CdClI (P-1), Cm order with 58% unlike pairs by MACE-MPA-0+D3(BJ) (machine-learned potential) -> energy relative to the C2/m ordering 13.42 meV atom⁻¹